- Be3(PO4)2·2H2O (C2/c): r2SCAN electron effective mass 0.56 m_e
- F6RbScZn (Imma, orthorhombic): r2SCAN electron effective mass 0.59 m_e
- BeKS4U (P21/m, monoclinic): r2SCAN electron effective mass 2.20 m_e
- CrI6MnTl (P312, trigonal): r2SCAN+U+rVV10 electron effective mass 1.10 m_e
- Ag2O12Te4W (C2/c, monoclinic): r2SCAN electron effective mass 3.40 m_e
- CsRb2HTe (P4/mmm): r2SCAN+rVV10 electron effective mass 0.43 m_e
- AcNaO2 (I41/amd, tetragonal): r2SCAN electron effective mass 0.39 m_e
- AgCl6NaTc (P-31c, trigonal): r2SCAN electron effective mass 5.10 m_e